Computed values

* [Ni(HO2)(H2O2)(O2)(H2O)3](aq) + e⁻ ⇌ [Ni(HO2)3(H2O)3]⁻(aq), ligand, in any protonation state: peroxide: LC-ωPBE-D3(BJ)/SMD//B3LYP-D4 with no outer waters and a literature proton hydration energy (remark: the same calculation in ωB97M-V/SMD missed its lab check; the method's mean absolute error on like measurements is 0.44 V; a ligand is largely a radical, so the oxidation state is only formal) E⁰ vs. standard hydrogen electrode -0.02 V
* reduction half-reaction of [GeF2(OH)4]²⁻ in aqueous solution, [GeF2(OH)4]²⁻ + 2 H⁺ + 2 e⁻ → [GeOF2]²⁻ + 3 H2O: ωB97M-V/SMD//B3LYP-D4 with 12 explicit outer waters plus a DLPNO-CCSD(T) correction found without them (remark: the method's mean absolute error on like measurements is 0.08 V) E⁰ vs. standard hydrogen electrode -0.22 V
* the aqueous half-reaction [TiF3(OH)2]⁻ + e⁻ ⇌ [TiF3(OH)2]²⁻: ωB97M-V/SMD//B3LYP-D4 with 12 explicit outer waters (remark: the method's mean absolute error on like measurements is 0.19 V) E⁰ vs. standard hydrogen electrode -0.75 V
* one-electron, one-H⁺ reduction of aqueous [TiF(OH)(H2O)4]²⁺ giving [TiF(H2O)5]²⁺: ωB97M-V/C-PCM//B3LYP-D4 with no outer waters (remark: the same calculation in ωB97M-V/SMD missed its lab check) E⁰ vs. standard hydrogen electrode 0.70 V
* aqueous half-reaction [VOF(OH)(H2O)3] + H⁺ + e⁻ ⇌ [VF(OH)2(H2O)3]: ωB97M-V/C-PCM//B3LYP-D4 with no outer waters (remark: the same calculation in ωB97M-V/SMD missed its lab check) E⁰ vs. standard hydrogen electrode 0.57 V
* the aqueous half-reaction [TiCl(OH)3(H2O)2] + H⁺ + e⁻ ⇌ [TiCl(OH)2(H2O)3]: r²SCAN-D4/SMD//B3LYP-D4 with no outer waters (remark: the same calculation in ωB97M-V/SMD missed its lab check; the method's mean absolute error on like measurements is 0.26 V) E⁰ vs. standard hydrogen electrode -0.79 V
* the aqueous half-reaction [GeF2(OH)2(H2O)2] + 2 H⁺ + 2 e⁻ ⇌ [GeF2(H2O)] + 3 H2O: ωB97M-V/C-PCM//B3LYP-D4 with no outer waters (remark: the same calculation in ωB97M-V/SMD missed its lab check) E⁰ vs. standard hydrogen electrode 0.04 V
* aqueous redox couple [WO2F4]²⁻/[WO2F4]³⁻, written as [WO2F4]²⁻ + e⁻ ⇌ [WO2F4]³⁻: ωB97M-V/SMD//B3LYP-D4 with no outer waters and a literature proton hydration energy (remark: this method missed its lab check; the method's mean absolute error on like measurements is 0.49 V) E⁰ vs. standard hydrogen electrode -1.89 V